First-principles data

| Crystal | Symmetry | System | Method | Result |
|---|---|---|---|---|
| (100) MgAg2GeTe4 surface | #121 | thickness t = 12.7 Å | DFT-HSE06 | calculated E_g^dir 0.961 eV |
| (11-20) NbAu2 surface | #191 | thickness t = 4.6 Å | DFT-HSE06 | near-Fermi-level density of states (DOS, window half-width ≈ 0.2 eV) 0.968 states/eV per atom |